Calculated properties

| Formula | Symmetry | Case | Method | Remark | Result | experimental value |
|---|---|---|---|---|---|---|
| CaPd6Bi | P4/mmm | Sr substituting for Ca, 1 in 4 | MS-B86bl | doubtful: it includes the strain energy of another functional's geometry | substitution energy 0.77 eV | - |
| CePd2Al2In6 | C2/m | - | PBEsol | - | net magnetic moment 0.09 μB per atom | - |
| CdZn4Se4Te(11-20) surface | No. 160 | 6.1 Å thick | r²SCAN | - | ionization potential 5.81 eV | - |
| Pd6InSb | P-6m2 | Pb substituting for In, 1 in 6 | r²SCAN | - | density of states within about 0.4 eV of the Fermi level 0.419 states/eV per atom | - |
| Ba3Cd4Au4 | Immm | - | PBEsol | - | volume 26.2 Å³ per atom | - |
| SnSi3Ge4C8 | No. 42 | - | r²SCAN | - | hole mass (harmonic mean over directions) 0.422 m_e; energy of mixing from SiGeC2 and SnGeC2 in the P-4m2 structure 13.97 meV/atom | - |
| Ni5SnSe2 | No. 139 | 2D sheet, layer number N = 1 | LDA | - | density of states within about 0.2 eV of the Fermi level 0.575 states/eV per atom | - |
| ZnGa2SiAs4 | No. 121 | - | SevenNet-0+D3(BJ) (machine-learned potential) | - | shear modulus (Hill average) 22.10 GPa; Young's modulus (Hill average) 59.46 GPa; elastic constant C11 84.43 GPa; elastic constant C12 55.61 GPa; elastic constant C13 53.24 GPa; elastic constant C33 83.63 GPa | - |
| CuInS2(100) surface | No. 62 | 12.8 Å thick | N12 | - | electron affinity 4.70 eV | CuInS2 (chalcopyrite, I-42d): electron affinity = 4.04 eV |
| Hf3Ru4Ge | Pmmm | As substituting for Ge, 1 in 4 | PET-OMat-S (machine-learned potential) | - | substitution energy 0.62 eV | - |
| Mn2Fe2Co(10-11) surface | No. 166 | 6.3 Å thick | r²SCAN | doubtful | work function 4.21 eV | - |
| PtPdIn | C2/m | neutral Pt vacancy (next to 4 In, 6 Pd and 2 Pt), 36-atom cell, from the pure elements | r²SCAN | - | formation energy 0.87 eV | - |
| MgYAg6 | No. 12 | Pb-for-Ag substitution (next to 8 Ag, 3 Mg and 1 Y), 16.7% Pb-doped | optB88-vdW | - | density of states within about 0.4 eV of the Fermi level 0.361 states/eV per atom | - |
| NbMo2 | I4/mmm | (110) surface, 13.4 Å film | r²SCAN | - | surface energy 2.86 J/m² | - |
| WCoPt2 | No. 63 | - | PBEsol | - | volume 13.8 Å³ per atom | - |
| NiCuZnAl | P4mm | - | HSE06 | - | density of states within about 0.4 eV of the Fermi level 0.258 states/eV per atom | - |
| Te | No. 5 | - | AFQMC | - | cohesive energy 2.341 eV/atom | Te (P3121): cohesive energy = 197 kJ/mol (heat of atomisation) |
| Hf3ZrTa2W2Si4 | No. 6 | - | TM | doubtful: it includes the strain energy of another functional's geometry | formation energy -0.81 eV per atom | - |
| Cu3AsSe4 | I-42m | B substituting for Cu (site 1 of 2), 1 in 12 | PBEsol | - | substitution energy 0.56 eV | - |
| Nb2W5 | R-3m | (0001) surface, 6.4 Å film | SevenNet-0 (machine-learned potential) | - | surface energy 4.71 J/m² | - |
| Ca2PtNi3 | No. 166 | Ti-for-Ca substitution, 1 in every 8 substituted | r2SCAN+SOC | doubtful: it includes the strain energy of another functional's geometry | substitution energy 0.43 eV | - |
| VMo6 | R-3m | (0001) surface, 18.8 Å film | r2SCAN+SOC | - | density of states within about 0.2 eV of the Fermi level 0.564 states/eV per atom | - |
| Cs2CaZn2Se3S | Cm | - | r²SCAN | - | formation energy -1.42 eV per atom | - |
| Zr2Mo3Si4(010) surface | No. 14 | 6.7 Å thick | HSE06 | doubtful: it includes the strain energy of another functional's geometry | surface energy 2.42 J/m² | - |